DFT results

When O-site vacancy in amorphous quaternary In–Ga–Zn–O, In:Ga:Zn = 1:3:2 (168-atom model no. 8) is calculated with DD-PBE0 + transition-state theory with r2SCAN prefactors (remark: a learned potential made the glass; not checked against measurements), the E$_a$ from an Arrhenius fit of the defect diffusivity over 100–400 °C, charge state +2 is 1.59 eV and the log10 of the frequency factor D$_0$ for diffusion in cm²/s, charge +2, 100–400 °C is -0.9.

When O-site vacancy in amorphous quaternary In–Ga–Zn–O, In:Ga:Zn = 3:1:2 (168-atom model no. 3) is calculated with HSE06 + transition-state theory with r2SCAN prefactors (remark: a learned potential made the glass; not checked against measurements; corrected for the glass's own relaxation), the E$_a$ from an Arrhenius fit of the defect diffusivity over 100–400 °C, charge state +2 is 1.42 eV and the log10 of the frequency factor D$_0$ for diffusion in cm²/s, charge +2, 100–400 °C is -1.2.

We ran DD-PBE0 + transition-state theory with r2SCAN prefactors on H interstitial in amorphous In-Ga-Zn-O (In:Ga:Zn = 2:1:1) (171-atom model no. 6) (remark: a learned potential made the glass; the activation energy is too high, to judge by measurements) and found that its E$_a$ from an Arrhenius fit of the defect diffusivity over 100–400 °C, charge state +1 is 1.20 eV and its log10 of the frequency factor D$_0$ for diffusion in cm²/s, charge +1, 100–400 °C is -1.3.

We ran DD-PBE0 + transition-state theory with r2SCAN prefactors on V_O in a-Ga-Zn-O (Ga:Zn = 2:1) (168-atom model no. 3) (remark: a learned potential made the glass; not checked against measurements) and found that its E$_a$ from an Arrhenius fit of the defect diffusivity over 100–400 °C, charge state +2 is 1.89 eV and its log10 of the frequency factor D$_0$ for diffusion in cm²/s, charge +2, 100–400 °C is -0.3.

We ran HISS + transition-state theory with r2SCAN prefactors on interstitial H in amorphous In-Ga-Zn oxide (In:Ga:Zn = 10:1:1) (177-atom sample no. 6) (remark: a learned potential made the glass; the activation energy is too high, to judge by measurements) and found that its E$_a$ from an Arrhenius fit of the defect diffusivity over 100–400 °C, charge state +1 is 1.66 eV and its log10 of the frequency factor D$_0$ for diffusion in cm²/s, charge +1, 100–400 °C is 1.0.

We ran DD-PBE0 + transition-state theory with r2SCAN prefactors on O-site vacancy in amorphous quaternary In–Ga–Zn–O, In:Ga:Zn = 1:2:1 (171-atom model no. 3) (remark: a learned potential made the glass; not checked against measurements; the highest saddle's energy is only estimated; corrected for the glass's own relaxation) and found that its E$_a$ from an Arrhenius fit of the defect diffusivity over 100–400 °C, charge state +2 is 1.57 eV and its log10 of the frequency factor D$_0$ for diffusion in cm²/s, charge +2, 100–400 °C is -1.9.

When H interstitial in amorphous In-Ga-Zn-O (In:Ga:Zn = 1:4:1) (174-atom model no. 7) is calculated with DD-PBE0 + transition-state theory with r2SCAN prefactors (remark: a learned potential made the glass; the activation energy is too high, to judge by measurements), the E$_a$ from an Arrhenius fit of the defect diffusivity over 100–400 °C, charge state +1 is 1.24 eV and the log10 of the frequency factor D$_0$ for diffusion in cm²/s, charge +1, 100–400 °C is -2.2.

We ran DD-PBE0 + transition-state theory with r2SCAN prefactors on interstitial H in non-crystalline In$_2$O$_3$ (180-atom model no. 4) (remark: a learned potential made the glass; the activation energy is too high, to judge by measurements) and found that its E$_a$ from an Arrhenius fit of the defect diffusivity over 100–400 °C, charge state +1 is 1.31 eV and its log10 of the frequency factor D$_0$ for diffusion in cm²/s, charge +1, 100–400 °C is -1.0.

We ran HISS + transition-state theory with r2SCAN prefactors on H interstitial in amorphous In-Ga-Zn-O (In:Ga:Zn = 4:2:3) (168-atom model no. 4) (remark: a learned potential made the glass; the activation energy is too high, to judge by measurements) and found that its E$_a$ from an Arrhenius fit of the defect diffusivity over 100–400 °C, charge state +1 is 1.77 eV and its log10 of the frequency factor D$_0$ for diffusion in cm²/s, charge +1, 100–400 °C is -0.7.

We ran DD-PBE0 + transition-state theory with r2SCAN prefactors on H interstitial in amorphous In-Ga-Zn-O (In:Ga:Zn = 3:1:1) (168-atom model no. 5) (remark: a learned potential made the glass; the activation energy is too high, to judge by measurements; the highest saddle's energy is only estimated) and found that its E$_a$ from an Arrhenius fit of the defect diffusivity over 100–400 °C, charge state +1 is 1.30 eV and its log10 of the frequency factor D$_0$ for diffusion in cm²/s, charge +1, 100–400 °C is -0.6.

We ran HISS + transition-state theory with r2SCAN prefactors on interstitial H in non-crystalline Ga$_2$O$_3$ (180-atom model no. 3) (remark: a learned potential made the glass; the activation energy is too high, to judge by measurements) and found that its E$_a$ from an Arrhenius fit of the defect diffusivity over 100–400 °C, charge state +1 is 1.37 eV and its log10 of the frequency factor D$_0$ for diffusion in cm²/s, charge +1, 100–400 °C is -1.4.

We ran r2SCAN + transition-state theory on V_O in a-In-Zn-O (In:Zn = 2:1) (168-atom model no. 2) (remark: a learned potential made the glass; not checked against measurements; the highest saddle's energy is only estimated) and found that its E$_a$ from an Arrhenius fit of the defect diffusivity over 100–400 °C, charge state +2 is 0.96 eV and its log10 of the frequency factor D$_0$ for diffusion in cm²/s, charge +2, 100–400 °C is -1.7.

We ran r2SCAN + transition-state theory on H interstitial in an amorphous In-W mixed oxide (In:W = 14:1 by moles of metal) (156-atom model no. 1) (remark: a learned potential made the glass; the activation energy is too high, to judge by measurements) and found that its E$_a$ from an Arrhenius fit of the defect diffusivity over 100–400 °C, charge state +1 is 1.32 eV and its log10 of the frequency factor D$_0$ for diffusion in cm²/s, charge +1, 100–400 °C is -1.7.

When H interstitial in an amorphous Ga-Zn mixed oxide (Ga:Zn = 1:1 by moles of metal) (162-atom model no. 3) is calculated with HISS + transition-state theory with r2SCAN prefactors (remark: a learned potential made the glass; the activation energy is too high, to judge by measurements), the E$_a$ from an Arrhenius fit of the defect diffusivity over 100–400 °C, charge state +1 is 1.43 eV and the log10 of the frequency factor D$_0$ for diffusion in cm²/s, charge +1, 100–400 °C is -0.2.

When H interstitial in amorphous In-Ga-Zn-O (In:Ga:Zn = 1:1:4) (156-atom model no. 1) is calculated with r2SCAN + transition-state theory (remark: a learned potential made the glass; the activation energy is too high, to judge by measurements), the E$_a$ from an Arrhenius fit of the defect diffusivity over 100–400 °C, charge state +1 is 1.08 eV and the log10 of the frequency factor D$_0$ for diffusion in cm²/s, charge +1, 100–400 °C is -1.3.

When interstitial H in amorphous In-Zn oxide (In:Zn = 1:3) (153-atom sample no. 6) is calculated with r2SCAN + transition-state theory (remark: a learned potential made the glass; the activation energy is too high, to judge by measurements), the E$_a$ from an Arrhenius fit of the defect diffusivity over 100–400 °C, charge state +1 is 1.56 eV and the log10 of the frequency factor D$_0$ for diffusion in cm²/s, charge +1, 100–400 °C is -1.2.

When V_O in a-Ga-Zn-O (Ga:Zn = 1:2) (156-atom model no. 2) is calculated with HSE06 + transition-state theory with r2SCAN prefactors (remark: a learned potential made the glass; not checked against measurements; corrected for the glass's own relaxation), the E$_a$ from an Arrhenius fit of the defect diffusivity over 100–400 °C, charge state +2 is 1.83 eV and the log10 of the frequency factor D$_0$ for diffusion in cm²/s, charge +2, 100–400 °C is -2.5.

When H interstitial in amorphous In-Ga-Zn-O (In:Ga:Zn = 2:2:1) (168-atom model no. 5) is calculated with HISS + transition-state theory with r2SCAN prefactors (remark: a learned potential made the glass; the activation energy is too high, to judge by measurements), the E$_a$ from an Arrhenius fit of the defect diffusivity over 100–400 °C, charge state +1 is 1.47 eV and the log10 of the frequency factor D$_0$ for diffusion in cm²/s, charge +1, 100–400 °C is -0.7.

We ran HSE06 (relaxed in HSE06) + transition-state theory with r2SCAN prefactors on an O vacancy in amorphous InGaZnO4 (cooled at 270 K/ps) (168-atom sample no. 5) (remark: a learned potential made the glass; not checked against measurements; corrected for the glass's own relaxation; a lower path may be missing) and found that its E$_a$ from an Arrhenius fit of the defect diffusivity over 100–400 °C, charge state +2 is 0.96 eV and its log10 of the frequency factor D$_0$ for diffusion in cm²/s, charge +2, 100–400 °C is -2.8.

We ran HISS + transition-state theory with r2SCAN prefactors on H interstitial in an amorphous In-Zn mixed oxide (In:Zn = 1:1 by moles of metal) (162-atom model no. 4) (remark: a learned potential made the glass; the activation energy is too high, to judge by measurements; the highest saddle's energy is only estimated; corrected for the glass's own relaxation) and found that its E$_a$ from an Arrhenius fit of the defect diffusivity over 100–400 °C, charge state +1 is 1.35 eV and its log10 of the frequency factor D$_0$ for diffusion in cm²/s, charge +1, 100–400 °C is -1.8.

When H interstitial in an amorphous In-Ga mixed oxide (In:Ga = 2:1 by moles of metal) (180-atom model no. 7) is calculated with HISS + transition-state theory with r2SCAN prefactors (remark: a learned potential made the glass; the activation energy is too high, to judge by measurements), the E$_a$ from an Arrhenius fit of the defect diffusivity over 100–400 °C, charge state +1 is 1.68 eV and the log10 of the frequency factor D$_0$ for diffusion in cm²/s, charge +1, 100–400 °C is -0.2.

We ran r2SCAN + transition-state theory on H interstitial in an amorphous In-Ga mixed oxide (In:Ga = 3:1 by moles of metal) (180-atom model no. 5) (remark: a learned potential made the glass; the activation energy is too high, to judge by measurements) and found that its E$_a$ from an Arrhenius fit of the defect diffusivity over 100–400 °C, charge state +1 is 1.62 eV and its log10 of the frequency factor D$_0$ for diffusion in cm²/s, charge +1, 100–400 °C is -1.0.

When H interstitial in amorphous In-Ga-Zn-O (In:Ga:Zn = 4:1:1) (174-atom model no. 6) is calculated with HISS + transition-state theory with r2SCAN prefactors (remark: a learned potential made the glass; the activation energy is too high, to judge by measurements; the highest saddle's energy is only estimated), the E$_a$ from an Arrhenius fit of the defect diffusivity over 100–400 °C, charge state +1 is 1.97 eV and the log10 of the frequency factor D$_0$ for diffusion in cm²/s, charge +1, 100–400 °C is 0.1.

When H interstitial in an amorphous In-Ga mixed oxide (In:Ga = 1:1 by moles of metal) (mean over samples) is calculated with DD-PBE0 + transition-state theory with r2SCAN prefactors (remark: a learned potential made the glass; the activation energy is too high, to judge by measurements), the E$_a$ from an Arrhenius fit of the defect diffusivity over 100–400 °C, charge state +1 is 1.45 eV.